DFT results

At the PBEsol on HSE06 geometries level, Y on Zr's site next to a vacancy of O in HfZrO4 (space group Pc) (polar orthorhombic phase, Hf and Zr in alternate (001) planes, charge 0, spin 1/2, on the O site with 1 Hf and 2 Zr at a mean 2.11 Å, about C1 symmetry, nucleus: Zr with 6 O at 2.01 to 2.25 Å, 3.59 Å from the atom with the most spin) (remark: the isotropic part lacks core polarization) shows a ⁹¹Zr anisotropic hyperfine coupling constant b (A∥ = a + 2b) of -10.6 MHz.
According to HSE06, the (Cl(O)–N(O)) defect complex in monoclinic zirconia (charge -1, spin 1/2, on the O site with 4 Zr at a mean 2.21 Å and the O site with 3 Zr at a mean 2.09 Å, about C1 symmetry, nucleus: Zr with 7 O at 2.06 to 2.30 Å, 5.56 Å from the atom with the most spin) (remark: hardly checked against measurements for such a metal; the orbital term is left out, and may be large; the isotropic part lacks core polarization) has a ⁹¹Zr anisotropic hyperfine coupling constant b (A∥ = a + 2b) of 0.32 MHz.